Computed values

| Formula | System | Theory | Remark | Result |
|---|---|---|---|---|
| metal–ferroelectric–metal stack (P4mm BaTiO3 (001) film, IrAl (001) electrodes with Ir termination, short-circuited) | 16 cation planes thick, ending in TiO2 below and BaO above, CsCl-type IrAl strained to fit the film, abrupt single-domain model | spin-polarized r2SCAN+rVV10 on geometries relaxed without spin | not checked against measurements; the electrode is strained by up to 6.2% | energy difference between polarization states (up minus down) -0.53 J/m2 |
| β-Si3N4 | B–C complex (B_Si–C_N), charge +2, C1 symmetry, local vibrational mode: the 3rd highest of 3 | HSE06 at r2SCAN's lattice | may lie within the host's longitudinal optical band | mode frequency (harmonic) 1154 1/cm |